Calculated properties

hexagonal samarium metal (space group #194) was studied in r2SCAN, where its DOS within ~0.2 eV of EF equals 3.570 states/eV per atom, its mean Fermi velocity ⟨vF⟩ equals 1.054 10⁵ m/s, its degree of spin polarisation around EF equals 64.55 % and its largest atomic spin magnetic moment equals 5.621 μB. As measured, Sm (phase not stated) has an ordered moment of 0.15 μB (for Sm, cubic sites, total moment (4f plus conduction), form factor extrapolated to zero angle, neutron diffraction).

Within PBEsol, monoclinic Pt₄SiGe₃ (space group #6) is found to have a DOS within ~0.2 eV of EF of 0.458 states/eV per atom.